Computed values

formula & symmetry & system & functional & remark & result \\
\hline
Ba2Ho(BO3)2Cl & P21/m & Mg on Ho's site & HSE06 hybrid DFT & further charges may be stable; 4f levels left out & transition level above valence band (0/-1) 0.82 eV; transition level below conduction band (0/-1) 5.00 eV \\
WYB4 & Pbam, #55 & Vac(B) center, Wyckoff position 4h (0.21, 0.81, 0.5), at the chemical potential limit most favourable to the defect & r2SCAN with HSE06 band edges & further charges may be stable & formation energy with Fermi level at valence band top (charge +1) 2.03 eV; formation energy with Fermi level at valence band top (charge 0) 2.21 eV \\
Sn2TeSe6 & C2/m, #12 & H(i) center, growth conditions most conducive to defect formation & r2SCAN+rVV10 with HSE06 band edges & - & formation energy with Fermi level at valence band top (charge +1) 0.86 eV; formation energy with Fermi level at valence band top (charge 0) 1.44 eV; formation energy with Fermi level at valence band top (charge -1) 2.44 eV \\
hexagonal diamond Si & P63/mmc, #194 & P(Si) center, growth conditions most conducive to defect formation & r2SCAN with HSE06 band edges & - & formation energy with Fermi level at valence band top (charge +1) -0.07 eV; formation energy with Fermi level at valence band top (charge 0) 0.88 eV \\
ordered CdGeAs1.5P0.5 & C2, #5 & C(As) center, 4c site (0.25, 0.26, 0.72), most favorable growth conditions for this defect & r2SCAN+rVV10 with HSE06 band edges & - & formation energy with Fermi level in mid gap 2.39 eV \\
Sc5Te2 & Cmcm, #63 & (110) surface, Te termination above Sc, Sc and Te & r2SCAN meta-GGA & - & work function 3.37 eV \\
SiP2O7 & P63/m, #176 & Vac(P)× center, P-rich & r2SCAN meta-GGA & - & unrelaxed formation energy 15.96 eV; change of net moment 1 μB \\
PbTl2GeS4 & P21/c, #14 & (30-2) surface, S (out of TlPbGeS3) termination above half a layer of TlS, Tl0.5Pb0.5Ge0.5S0.5 (out of TlPbGeS3), Tl0.5Pb0.5Ge0.5S2.5 (out of TlPbGeS3), half a layer of TlS, TlS, TlPbGeS2 (out of TlPbGeS3) and TlPbGeS3, from the bulk band edges & HSE06 hybrid DFT & - & ionization energy 5.79 eV \\
CsSH & I4/m, #87 & (110) surface, H termination above Cs2S2, from the bulk band edges & HSE06 hybrid DFT & - & ionization energy 4.99 eV \\
KTlO2 & R-3m & Tl on K's site & HSE06 hybrid DFT & further charges may be stable & transition level above valence band (+2/0) 1.55 eV; transition level below conduction band (+2/0) 0.52 eV \\
GaN & - & As(N)–Ca(Ga) & HSE06 hybrid DFT & As_N–Ca_Ga can rearrange into a lower defect & binding energy (positive if they attract) (As_N(+1) + Ca_Ga(+1) + h⁺ → As_N–Ca_Ga(+3)) 1.59 eV; binding energy (positive if they attract) (As_N(+1) + Ca_Ga(+1) → As_N–Ca_Ga(+2)) 1.19 eV; binding energy (positive if they attract) (As_N(+1) + Ca_Ga(0) → As_N–Ca_Ga(+1)) 0.69 eV; binding energy (positive if they attract) (As_N(0) + Ca_Ga(0) → As_N–Ca_Ga(0)) 0.39 eV; binding energy (positive if they attract) (As_N(0) + Ca_Ga(-1) → As_N–Ca_Ga(-1)) -0.41 eV \\
fergusonite TaYO4 & C2/c, #15 & Ta(i) center, growth conditions most conducive to defect formation & r2SCAN with HSE06 band edges & - & formation energy with Fermi level at valence band top (charge -1) 9.72 eV \\
Bi4Cu3La3 & I-43d, #220 & self-localized electron & r2SCAN+rVV10 & no self-trapped carrier was found & trapping energy 0.00 eV \\
In0.733Ru0.267Sb & F-43m, #216 & random-alloy phase & r2SCAN+rVV10 & - & volume 31.7 Å³ per atom \\
CdSO4·H2O & P21/c, #14 & F(O) center, crystallographic site 4e, x/a = 0.28, y/b = 0.1, z/c = 0.23 & r2SCAN with HSE06 band edges & - & transition level above valence band (+1/-1) 3.89 eV; transition level below conduction band (+1/-1) 1.74 eV \\
ordered Ga0.5Al0.5P & I-42d, #122 & aluminum hopping between interstitial positions, ion charge: 3, path: the easiest & HSE06 on a learned potential's paths & - & migration barrier 1.29 eV \\
Zn2CdTe3 & Cc, #9 & Al(Zn) center, Wyck. 4a, frac. coords. 0.0 0.42 0.0 & DD-RSH-CAM & further charges may be stable & transition level above valence band (+1/-1) 2.40 eV; transition level below conduction band (+1/-1) 0.05 eV \\
BiSbTe3 & P2/m, #10 & Ta(Bi) center, growth conditions most conducive to defect formation & r2SCAN+rVV10 with HSE06 band edges & further charges may be stable & formation energy with Fermi level at valence band top (charge +2) 0.49 eV; formation energy with Fermi level at valence band top (charge +1) 0.86 eV; formation energy with Fermi level at valence band top (charge 0) 1.37 eV \\
SnZrS4 & C2/m, #12 & - & r2SCAN+rVV10 & - & layer electron affinity 6.28 eV; layer thickness between outermost nuclei 2.91 Å; layer strain when freed 0.0 %; layer spacing in the crystal 5.93 Å; shortest contact between layers 3.67 Å \\
NbBiO4 & P-1, #2 & (011) surface, O termination above O and O, from the bulk band edges & HSE06 hybrid DFT & - & electron affinity 4.23 eV \\
Rh3VTi4 & I4/mmm, #139 & (001) surface, 2 Ti termination above VRh & r2SCAN meta-GGA & - & work function 3.66 eV \\
AgRb2As3Se6 & P21/c, #14 & As(Ag) center & HSE06 hybrid DFT & further charges may be stable & transition level above valence band (+2/0) 0.70 eV; transition level below conduction band (+2/0) 1.44 eV \\
NbTe2 & P-3m1 & - & r2SCAN+rVV10 & - & exfoliation energy 24.0 meV/Å²; exfoliation energy 94 meV/atom; layer states at Fermi level 0.48 per eV per atom; layer work function 4.69 eV; layer net moment 0.47 μB per formula unit \\
ZnBr2 & I41/acd & Zn vacancy, in the growth that favours it most & r2SCAN+rVV10 with HSE06 band edges & - & formation energy with Fermi level in mid gap 2.52 eV \\
Ba3Te4O11 & P-1, #2 & (001) surface, Te termination above BaO3 & r2SCAN meta-GGA & - & surface energy 0.45 J/m² \\
ZnMg2SeS2 & Cmc21, #36 & N(S) center & r2SCAN with HSE06 band edges & - & unpaired electrons (charge +3) 0.00; unpaired electrons (charge 0) 1; unpaired electrons (charge -1) 0.00 \\
BeCd4Se5 & I-4, #82 & (210) surface, Se termination above Cd4BeSe3 & r2SCAN+rVV10 & - & surface energy 0.50 J/m² \\
ZrNCl & R-3m & - & r2SCAN+rVV10 & - & layer thickness between outermost nuclei 6.23 Å; layer strain when freed 0.0 %; layer spacing in the crystal 9.22 Å; shortest contact between layers 3.65 Å \\
alpha-Ti4Bi2O11 & - & Ti(i) center & r2SCAN with HSE06 band edges & further charges may be stable & transition level above valence band (+4/0) 3.16 eV; transition level below conduction band (+4/0) 0.44 eV \\
anatase TiO2 & I41/amd, #141 & Ba(Ti) center & HSE06 hybrid DFT & - & transition level above valence band (0/-2) 2.24 eV; transition level below conduction band (0/-2) 1.43 eV \\
α-Al2O3 & - & C(Al)–Ca(Al) & r2SCAN meta-GGA & - & transition level above valence band (+1/0) 0.37 eV; transition level above valence band (0/-1) 4.32 eV; transition level above valence band (-1/-2) 4.55 eV; transition level above valence band (-2/-3) 5.46 eV \\
Ga2SrGe2O8 & P21/c, #14 & La(Sr) center & r2SCAN with HSE06 band edges & further charges may be stable & unpaired electrons (charge +1) 0.00; unpaired electrons (charge 0) 1 \\